Formula & System & Functional & Remark & Result \\
\hline
gaseous SiMe2(OEt)2 & name: diethoxydimethylsilane & G0W0@ωB97X-D3(BJ)//ωB97X-D3(BJ) & not checked against measurements & ionization energy of occupied level 16, counted from the highest, degenerate levels grouped 20.5 eV; ionization energy of occupied level 17, counted from the highest, degenerate levels grouped 22.2 eV; ionization energy of occupied level 18, counted from the highest, degenerate levels grouped 22.7 eV; ionization energy of occupied level 19, counted from the highest, degenerate levels grouped 24.1 eV; ionization energy of occupied level 20, counted from the highest, degenerate levels grouped 30.9 eV \\
gaseous GeH3(hmds) & name: (bis(trimethylsilyl)amino)germane & G0W0@ωB97X-D3(BJ)//ωB97X-D3(BJ) & not checked against measurements & ionization energy of occupied level 16, counted from the highest, degenerate levels grouped 21.9 eV; ionization energy of occupied level 17, counted from the highest, degenerate levels grouped 22.6 eV; ionization energy of occupied level 18, counted from the highest, degenerate levels grouped 22.9 eV; ionization energy of occupied level 19, counted from the highest, degenerate levels grouped 25.1 eV \\
gaseous Si(iPr)4 & name: tetraisopropylsilane & G0W0@ωB97X-D3(BJ)//ωB97X-D3(BJ) & not checked against measurements & ionization energy of occupied level 16, counted from the highest, degenerate levels grouped 22.1 eV; ionization energy of occupied level 17, counted from the highest, degenerate levels grouped 24.4 eV; ionization energy of occupied level 18, counted from the highest, degenerate levels grouped 24.9 eV \\